First-principles data

At the HSE06 on r²SCAN+rVV10 geometries level, the P21/c monoclinic phase of Hf0.5Zr0.5O2 with N dopants at 9.38% of anion sites and charge-neutralizing O vacancies at 4.69% of sites (relaxed lattice parameters and positions (zero stress), one Hf16Zr16O55N6 SQS, no configurational averaging) (remark: not checked against measurements; a more distorted form of the stress-free polar phase is lower) shows a highest filled level relative to the polar Pca21 phase's (aligned at the anions) of -0.03 eV and a lowest empty level relative to the polar Pca21 phase's (aligned at the anions) of 0.20 eV.
According to DFT (r2SCAN), a Ga atom (bonded to 5 O at 1.90 to 2.11 Å) in a-InGaZnO4 (sample 4, generated by quenching, no defect introduced) (remark: such values missed their lab check; a learned potential made the glass) has a quadrupole coupling C_Q of ⁷¹Ga of -10.3 MHz and a field-gradient asymmetry η of 0.83.
According to r²SCAN+rVV10, Ta_3 on clean TiN(100) (lowest total energy among the structures sampled, no cluster-surface reaction) (remark: this method missed its lab check; the program warned about an electronic state) has an energy to detach one atom as an isolated adatom of 2.28 eV.
According to r²SCAN+rVV10, an N dangling bond (backed by two Si and one Al) near the interface of Si3N4 on the polar faces of Al0.25Ga0.75N (1.2 Å into the amorphous Si3N4 from interface 1, the metal face, (0001), of Al0.25Ga0.75N against Si3N4, total charge 0, reaction: N-H + H′2 → N-H′ + HH′) (remark: one path at one site in one model; an end point may not be fully relaxed; the path dips below its end; not checked against measurements) has an energy of the final state relative to the neutral passivated site alone and H2 in the gas of 1.11 eV.
According to r²SCAN+rVV10//rev-vdW-DF2, the elementary step CH3C(C)C(C)CH2* + O* → CH2C(C)C(C)CH2* + OH* on Ru(0001) (remark: not checked against measurements) has a reaction energy (each species adsorbed separately) of 0.68 eV.
At the r²SCAN+rVV10 level, the band of the scissor of SiH2 bonded to two Ge (one mode per cell) at the reacting site after the step SiH2(g) → SiH2* (at neighbouring atoms of two dimers in one row (bare Ge and bare Ge)) on Si(001)-2×1 surface without adsorbates (simulation cell of 2.4 nm²) (remark: the product may have lower forms) shows a harmonic wavenumber of 908 cm-1 and a harmonic wavenumber with D in place of H of 657 cm-1.
At the harmonic transition-state theory on optB88-vdW//rev-vdW-DF2 level, SiH2I(a) → SiH2(a) + I(a) on the Mo(111) facet (remark: the same calculation in rev-vdW-DF2 missed its lab check on barriers; no saddle, as the path falls straight to the products; a reactant or product has no intact minimum) shows a log10 of the backward rate constant in s⁻¹ (300 °C, per site at unit coverages) of 0.8.
At the DFT (r2SCAN) level, vacancy-compensated Sr-doped ZrO2 (monoclinic, P21/c) with 3.12% Sr on cation sites and 1.56% vacancies on O sites (Zr31SrO63 SQS supercell, one configuration, matched to the polar phase's (001) plane at +1% biaxial strain, own lowest-energy orientation) (remark: not checked against measurements) shows a mean static permittivity (at fixed strain) of 21.2, a static permittivity normal to the film (at fixed strain, with its long axis along the film's normal and its twofold axis in the film's plane) of 17.7, a mean optical permittivity of 4.82, a lowest principal static permittivity (at fixed strain) of 17.4, a middle principal static permittivity (at fixed strain) of 22.9 and a highest principal static permittivity (at fixed strain) of 23.4.
According to r²SCAN+rVV10, adsorbed Si2Cl6 on hydroxylated alpha-Al2O3(0001), 15.3 bridging OH/nm² (molecular adsorbate, areal density 0.73 nm⁻²) (remark: partly dissociated, with a bond stretched by over 18%; a bond of the surface opens) has a shortest bond from adsorbate Si to surface O of 1.61 Å, a shortest hydrogen bond (O-H···Cl, from the surface's H to the acceptor) of 1.98 Å, a largest change in Si-Cl bond length on adsorption of 0.420 Å and a largest change in Si-Si bond length on adsorption of 0.033 Å.
At the rev-vdW-DF2//r²SCAN+rVV10 level, the removal of one surface atom as CuH(g) on H-adsorbed Cu(110) (θ = 1.4 H/nm², initially adsorbate-free surface) (cell area 0.72 nm²) (remark: not checked against measurements; an upper bound) shows a removal energy (at the easiest site found, with any ligands taken from the surface) of 3.43 eV.
According to optB88-vdW//r²SCAN+rVV10, the reaction [C6H5N]H* + HfCl4 → [C6H5N]HfCl3* + HCl at a full inhibitor layer of aniline (bound by aniline → C6H6N* + ½ H2; 2.0 per nm²) on bare Co(0001) (1.47 nm² cell) (remark: not checked against measurements; the separated products may be too high) has a reaction energy (from the separated reactants to the separated products) of -0.70 eV.
According to optB88-vdW//rev-vdW-DF2, the (110) facet of RhAl, Al/Rh-terminated, with adsorbed CHC (A = 1.01 nm²) (remark: not checked against measurements; the surface itself rearranges; lies above a mixture of thinner and denser layers in rev-vdW-DF2) has a mean formation energy per adsorbate (9.9 per nm², against CH4(g) and H2(g)) of 4.09 eV.